Q: What does rVV10 give for WMo2S5Se [P3m1, #156]?
A: The direction-averaged hole mass mh (harmonic mean) is 0.898 m_e, the G_VRH is 36.09 GPa, the Hill Young's modulus EH is 89.42 GPa, the C11 is 205.9 GPa and the C12 is 52.62 GPa.

Q: What does HSE give for ScCuSn [P63mc] (remark: doubtful: it includes the strain energy of another functional's geometry)?
A: The E_form is -0.63 eV/atom.

Task: estimate the GGA-PBEsol result for BaCaNiSbO6 [F-43m, #216].
Answer: cell volume per atom 12.1 Å^3/atom

Task: estimate the MS1 result for NbRuSi [P-6m2, #187] ((10-10) in-plane biaxial strain of +2%).
Answer: N(E) within ~0.2 eV of EF 0.514 states/eV per atom, ⟨vF⟩ 5.420 10⁵ m/s, elastic strain energy 13.53 meV/atom and avg. in-plane stress (+ = tension) 7.329 GPa

Task: estimate the PET-OMat-S (machine-learned potential) result for HfLiZn [P-6m2, #187].
Answer: E_form 0.02 eV/atom

Q: What does DFT-LDA give for Pb3Sn2Se4Te [R3m] (+2.25% shear strain between [0001] and [1-100])?
A: The elastic strain energy is 2.188 meV/atom and the shear stress τ is 1.131 GPa.

Q: What does PET-OMat-S (machine-learned potential) give for Hg2Zn3S3Te2 [Cm]?
A: The G_VRH is 20.77 GPa, the Hill Young's modulus EH is 54.62 GPa, the maximum zone-centre phonon frequency ω_max of the modelled cell is 294.8 cm^-1, the Poisson's ratio (Voigt–Reuss–Hill average) is 0.315, the longitudinal acoustic velocity (polycrystalline average) is 3.568 km/s and the polycrystalline transverse sound velocity is 1.855 km/s.

Q: What does HSE give for BaCaZn2Sn2 [P-3m1]?
A: The lowest zone-centre optic mode frequency (negative when imaginary) is 41.66 cm^-1.

Q: What does HISS give for Ti6Si2P [P-62m, #189] (in the Ti6Ga2P lattice)?
A: The N(E) within ~0.2 eV of EF is 0.296 states/eV per atom.

Task: estimate the r2SCAN+D3(BJ)-ATM result for MgCd2Zn3S6 [P3m1, #156].
Answer: conduction-band effective mass 0.20 m_e

Q: What does HSE give for SrMg2H6 [P-31m, #162] ((11-20) in-plane biaxial strain of -2.25%)?
A: The theoretical band gap is 3.99 eV.

Task: estimate the DFT-LDA result for Sr2IrH5 [I4mm] (+2.4% uniaxial strain along [001]).
Answer: lowest zone-centre optic mode frequency (negative when imaginary) 113.6 cm^-1